Task: estimate the DFT (PBEsol) result for a (010) film of Hf2S3 (about 11 Å thick, with O for the outermost S).
Answer: average nearest-neighbor distance 2.303 angstrom, z_max − z_min of the atomic positions 7.718 angstrom and separation between a replacement atom and the closest atom in the rest of the thin film 2.092 angstrom

Task: estimate the HSE06 hybrid DFT result for GaAlIn2ScN5 (space group Cm, No. 8).
Answer: average volume per atom 13.3 Å³/atom

Task: estimate the TM result for the (11-20) Al2BP2As surface (space group P3m1, No. 156) (9.2 Å thick layer).
Answer: ionisation energy 5.17 eV

Task: estimate the r2SCAN meta-GGA result for neutral Ca_{Ag} (site 1 of 3) in Sr-Ca-Ag compound SrCa2Ag9 (space group C2/m, No. 12) (periodic cell with 36 atoms).
Answer: near-Fermi-level density of states (DOS, window half-width ≈ 0.4 eV) 0.424 states/eV per atom

Task: estimate the HSE06 hybrid DFT result for the (001) surface plane of Sr-Ca-Ag compound SrCaAg (space group C2/m, No. 12) (7.2 Å thick layer).
Answer: near-Fermi-level density of states (DOS, window half-width ≈ 0.2 eV) 0.792 states/eV per atom

Task: estimate the WC result for the (001) surface plane of La-Pt-Zn compound LaPt2Zn4 (space group P42/mnm, No. 136) (10.5 Å thick layer) (remark: doubtful: it includes the strain energy of another functional's geometry).
Answer: surface formation energy 1.65 J/m²

Task: estimate the HSE12s result for a 2D slab of Sn3CuO4 (tin copper oxide) (space group Amm2, No. 38) (layer count 2) (remark: doubtful).
Answer: vacuum work function 4.84 eV

Task: estimate the SCAN result for neutral V_{Sn} (site 1 of 3) in SnSi3 (tin silicide) (space group Pm, No. 6) (24-atom supercell, Si-rich conditions) (remark: doubtful: it includes the strain energy of another functional's geometry).
Answer: E_form 1.41 eV